Simulation summary

Compound & System & Method & Remark & Result \\
\hline
a-Al$_{2}$O$_{3}$ on a-InGa$_{3}$Zn$_{2}$O$_{8}$ & O vacancy with added S (charge +6; 0.3 Å into the amorphous InGa3Zn2O8 from the interface; nearest its centre are S at 0.0 Å, O at 1.5 Å and O at 1.6 Å) in a stack & PBEsol on HSE06 geometries & atoms' shifts narrowly missed their lab check; one small model of the interface; includes a wider rearrangement of the stack; an unsure alignment; atoms move off their sites; the passivant doesn't stay bonded at the defect & defect-induced initial-state Al 2p core-level shift for one atom 3.4 Å from the defect center 1.08 eV; defect-induced initial-state Ga 2p core-level shift for one atom 3.5 Å from the defect center 0.80 eV; defect-induced initial-state O 1s core-level shift for one atom 3.5 Å from the defect center 1.33 eV; defect-induced initial-state In 3d core-level shift for one atom 3.6 Å from the defect center 0.64 eV \\
amorphous ZrO2 on amorphous Al2O3 & O vacancy (charge 0; 1.1 Å into the amorphous Al2O3 from the interface; nearest its centre are Al at 1.5 Å, Al at 1.7 Å and Zr at 2.0 Å) in a stack & PBEsol on HSE06 geometries & atoms' shifts narrowly missed their lab check; one small model of the interface & defect-induced initial-state Al 2p core-level shift for one atom 1.5 Å from the defect center -0.28 eV; defect-induced initial-state Al 2p core-level shift for one atom 1.7 Å from the defect center -0.25 eV; defect-induced initial-state Zr 3d core-level shift for one atom 2.0 Å from the defect center -0.24 eV; defect-induced initial-state O 1s core-level shift for one atom 2.3 Å from the defect center 0.09 eV; defect-induced initial-state O 1s core-level shift for one atom 2.4 Å from the defect center -0.39 eV; defect-induced initial-state O 1s core-level shift for one atom 2.5 Å from the defect center 0.02 eV \\
amorphous Al2O3 on amorphous InGaZnO4 & O vacancy with added S (charge 0; 5.3 Å into the amorphous Al2O3 from the interface; nearest its centre are S at 0.0 Å, Al at 2.2 Å and Al at 2.3 Å) in a stack & PBEsol on HSE06 geometries & atoms' shifts narrowly missed their lab check; one small model of the interface & defect-induced initial-state Al 2p core-level shift for one atom 3.3 Å from the defect center 0.21 eV; defect-induced O 1s BE shift without final-state effects (one atom 3.3 Å from the defect center, lower signed value of the 2 site types there) 0.03 eV; initial-state ΔBE(O 1s) due to the defect (single atom, higher ΔBE of 2 site types 3.3 Å from defect center) 0.12 eV \\